First-principles data

Within SOGGA, Co substituting for Pd in WPd12 in Im-3 (1 in 24) (remark: doubtful: it includes the strain energy of another functional's geometry) is found to have a substitution energy of 0.60 eV.
Within HSE06, a germanium-on-bismuth substitution (GeBi) in a sheet of SiBiTe₃ (1 in 6) (remark: doubtful: it includes the strain energy of another functional's geometry) is found to have a substitution energy of 1.09 eV.
Within HSE06, Sn substituting for Al (site 3 of 4) in Ru5Rh2Al7 in P2/m (1 in 14) is found to have a substitution energy of 1.12 eV.
A mercury-on-gold substitution (HgAu) in Au₂Ag₇Sn₃ in #38 (1 in 6) was studied in r2SCAN (remark: doubtful: it includes the strain energy of another functional's geometry), where its substitution energy equals 0.23 eV.
A substitutional tantalum dopant (TaNi) in nickel (1 in 27) was studied in LDA (remark: doubtful: it includes the strain energy of another functional's geometry), where its substitution energy equals -1.32 eV.
Within r²SCAN+rVV10, an aluminum-on-cobalt substitution (AlCo) (site 1 of 2) in Co₃B₂O₆ in #58 (1 in 12) (remark: not the ground state) is found to have a substitution energy of -3.68 eV.
A cadmium-on-gold substitution (CdAu) in CaAuBi in #36 (1 in 8) was studied in rev-vdW-DF2 (remark: doubtful: it includes the strain energy of another functional's geometry), where its substitution energy equals 1.00 eV.
Within PET-OMat-S (machine-learned potential), a silver-on-copper substitution (AgCu) in L21 CeCu₂In (1 in 16) is found to have a substitution energy of 0.09 eV.